First-principles data

| crystal | symmetry | system | theory | remark | result |
|---|---|---|---|---|---|
| Cu2NiO4Sn | #10 | Co_Cu defect (site 2 of 2), 6.25% Co | WC | - | total magnetic moment per cell 18 Bohr magnetons; max. atomic spin moment m_s 2.010 Bohr magnetons |
| S2SeZn3 | #157 | Sb_Zn defect (next to 4 S), 16.7% Sb | MVS | doubtful: the cells may be in different spin or electronic states, so their differences needn't come from the stated change | total magnetic moment per cell 0.499 Bohr magnetons; max. atomic spin moment m_s 0.190 Bohr magnetons |
| clinopyroxene GeMgO3 | #15 | Mo_Mg defect (site 2 of 2), 25% Mo | revTPSS | doubtful: the moment doesn't fit the electron count, so bands are partly filled on this k-mesh | total magnetic moment per cell 2.821 Bohr magnetons; max. atomic spin moment m_s 2.454 Bohr magnetons |
| FeGa2Ir4Zn | #123 | Ge_Ga defect (site 1 of 2), 1 in 8 | GGA-PBEsol | - | total magnetic moment per cell 17.2 Bohr magnetons; max. atomic spin moment m_s 3.180 Bohr magnetons |
| FOPu | #129 | Cl_O defect, 1 in 8 | r²SCAN | - | total magnetic moment per cell 41 Bohr magnetons; max. atomic spin moment m_s 4.450 Bohr magnetons |
| AsCu3S4 | #215 | Co_Cu defect, 1 in 12 | LDA | doubtful | total magnetic moment per cell 1.315 Bohr magnetons |
| AlO6Sc2V | #146 | Zr_V defect, 1 in 4 | r²SCAN | - | total magnetic moment per cell 7 Bohr magnetons; max. atomic spin moment m_s 1.800 Bohr magnetons |
| AlMnS4Y | #74 | Sn_Al defect, 1 in 4 | r²SCAN | not the ground state; doubtful: the moment doesn't fit the electron count, so bands are partly filled on this k-mesh | total magnetic moment per cell 19.39 Bohr magnetons; max. atomic spin moment m_s 4.463 Bohr magnetons |
| Rb6HgS4 | P63mc | N substituting for S (8-fold site), 1 in 16 | r²SCAN | - | total magnetic moment per cell 1 Bohr magnetons; max. atomic spin moment m_s 0.809 Bohr magnetons |
| MgO6PoSr2 | #12 | Br_Po defect, 1 in 4 | GGA-PBEsol | - | total magnetic moment per cell 0.926 Bohr magnetons; max. atomic spin moment m_s 0.113 Bohr magnetons |
| Pt3Se6TaTe2 | #156 | vanadium-for-platinum substitution (site 1 of 3), 1 in 9 | rVV10 | doubtful | total magnetic moment per cell 1.678 Bohr magnetons |
| BaGa4O8Sr | #162 | neutral V_Ga defect, 42-atom cell | GGA-PBEsol | - | total magnetic moment per cell 3 Bohr magnetons; max. atomic spin moment m_s 0.578 Bohr magnetons |